DFT results

As2In5N2Sb (Cm) by PET-MAD-S 1.6 (machine-learned potential) → volume 23.3 Å³ per atom
PtAu2Zn (I-4m2), Ag substituting for Pt, 1 in 8 by HISS → density of states within about 0.4 eV of the Fermi level 0.197 states/eV per atom